DFT results

## trigonal MoSeTe (space group P-3m1), free-standing 2D crystal, 4 layers
HSE06@PBE results
ionization potential (IP): 4.29 eV